DFT results

C15H19NO2S (space group #2); r2SCAN+rVV10 shifted to the HSE06 gap; static index of refraction (electronic only): 1.75; ε∞: 3.08; refractive index at 589 nm: 1.81; long-wavelength birefringence: 0.233; birefringence at 589 nm: 0.285; direct absorption onset at α = 1 μm⁻¹: 2.60 eV